trigonal Al2GaIn3P6 (space group No. 156) was studied in DFT-PBEsol, where its bulk modulus equals 75 GPa. Within DFT-HSE06, rhombohedral Al2Co3Mo3 (space group No. 155) is found to have a bulk modulus of 223 GPa. Within PET-OMat-S (machine-learned potential), Hf3V2CN4 (space group P3m1) is found to have a bulk modulus of 261 GPa. Within SG4, tetragonal MgGeN2 (space group No. 122) is found to have a bulk modulus of 158 GPa. trigonal YScN2 (space group No. 164) was studied in DFT-PBEsol, where its bulk modulus equals 188 GPa. Within PET-OMat-S (machine-learned potential), tetragonal MgTi2LaC (space group No. 123) is found to have a bulk modulus of 80 GPa. Within DFT-HSE06, orthorhombic Ni2V3Nb (space group No. 42) is found to have a bulk modulus of 207 GPa. hexagonal TiSiC2 (space group No. 186) was studied in PET-OMat-S (machine-learned potential), where its bulk modulus equals 180 GPa. Within DFT-HSE06, trigonal Ga2Al2P3Bi (space group No. 156) is found to have a bulk modulus of 73 GPa. Within DFT-PBEsol, CGe3 (space group P-4m2) is found to have a bulk modulus of 101 GPa. tetragonal Al2Zr2Sc4ON (space group No. 139) was studied in DFT-PBEsol, where its bulk modulus equals 126 GPa. Within PET-OMat-S (machine-learned potential), Y3PS2 (space group P-3m1) is found to have a bulk modulus of 88 GPa. CaLuSeS (space group R3m) was studied in DFT-PBEsol, where its bulk modulus equals 76 GPa. monoclinic In4Cd4Sr3Ba (space group No. 6) was studied in DFT-PBEsol, where its bulk modulus equals 39 GPa. orthorhombic Al3BP2As2 (space group No. 25) was studied in DFT-r2SCAN, where its bulk modulus equals 93 GPa. Within PET-OMat-S (machine-learned potential), tetragonal Al4Ga3InCa2Ba2 (space group No. 107) is found to have a bulk modulus of 29 GPa. Within DFT-PBEsol, rhombohedral AlPtMo3Ti3 (space group No. 146) is found to have a bulk modulus of 202 GPa. ThCr2Si2-type Ru2BaAs2 (space group No. 139) was studied in DFT-PBEsol, where its bulk modulus equals 87 GPa. monoclinic Mg2Ge3O8 (space group No. 12) was studied in DFT-PBEsol, where its bulk modulus equals 149 GPa. Within HISS, orthorhombic NbHfCo4Si4 (space group No. 65) is found to have a bulk modulus of 234 GPa. rhombohedral PbCs2Se2O8 (space group No. 166) was studied in MACE-MPA-0 (machine-learned potential), where its bulk modulus equals 19 GPa. Within DFT-PBEsol, rhombohedral Rb2I2BrCl3 (space group No. 160) is found to have a bulk modulus of 11 GPa. rhombohedral Zn2CdMgS4 (space group No. 160) was studied in DFT-PBEsol, where its bulk modulus equals 67 GPa. Within SevenNet-0+D3(BJ) (machine-learned potential), monoclinic MgBaPO4F (space group No. 15) is found to have a bulk modulus of 88 GPa.